Simulation summary

MnFeGe (Pmmn), at a pressure of 8 GPa
functional: rev-vdW-DF2+SOC
magnetic moment per atom: 1.58 Bohr magnetons per atom

MnTiVO4 (Cm)
functional: N12
remark: not the ground state; doubtful: it includes the strain energy of another functional's geometry
formation enthalpy: -2.06 eV/atom

Nb4CoNi3Si4 (Pm)
functional: MACE-MPA-0 (machine-learned potential)
lowest q = 0 optical phonon frequency ν_opt (minus sign if imaginary): 115.6 cm⁻¹

WTaS4 (P-6m2)
functional: HSE06+D3(BJ)
remark: doubtful: it includes the strain energy of another functional's geometry
formation enthalpy: -1.09 eV/atom

Ir5Ni (Cmmm)
functional: SevenNet-0 (machine-learned potential)
lowest q = 0 optical phonon frequency ν_opt (minus sign if imaginary): 67.40 cm⁻¹

Hf4C3O (Cmmm)
functional: r2SCAN meta-GGA
electronic density of states near the Fermi level (within about 0.2 eV): 0.211 states/eV per atom
Voigt–Reuss–Hill shear modulus: 182.1 GPa
E_VRH: 438.9 GPa
polycrystalline Poisson's ratio ν (Hill average): 0.205
longitudinal sound speed in the polycrystalline material: 6.145 km/s
v_t (polycrystal): 3.743 km/s

Ca3Y2MoO9 (P-3m1)
functional: r2SCAN meta-GGA
calculated minimum direct band gap: 2.514 eV

α-PbO2-type SnO2 (Pbcn), +1.2% uniaxial strain along [001]
functional: SevenNet-l3i5 (machine-learned potential)
strain energy E_s: 1.127 meV per atom
σ (uniaxial, tension positive): 2.437 GPa